Simulation summary

At the r²SCAN level, Hg3Zn3Se4Te2 (P3m1) ([0001] axis strained uniaxially by -1.5%) shows an a-axis lattice constant of 4.313 Å, a c-axis length of 20.73 Å, a mass density of 6.806 g/cm3, a mean nearest-neighbour distance of 2.540 Å, a minimum distance from Te to its nearest neighbors of 2.632 Å and a d_max from Te to its first coordination shell of 2.792 Å. According to LDA, Tl3PoF (Pm-3m) has a Hill-averaged shear modulus G_H of 17.02 GPa, an E_Hill of 45.16 GPa, an elastic stiffness constant C11 of 81.07 GPa, an elastic stiffness constant C12 of 24.53 GPa, an elastic stiffness constant C44 of 11.97 GPa and a Voigt-Reuss-Hill Poisson ratio ν_VRH of 0.327. According to LDA, NpAlGa (P6/mmm) (P6/mmm ordering, 40% unlike pairs) has a cell volume per atom of 17 A^3/atom. At the PBEsol level, YPdGeSi (Cmcm) (+1.5% biaxial strain in the (010) plane, other dimensions held) shows a density of states N(E) averaged over approximately E_F ± 0.2 eV of 0.323 states/eV per atom, an elastic strain energy of 5.087 meV per atom and an average in-plane normal stress (+ tensile, − compressive) of 3.050 GPa.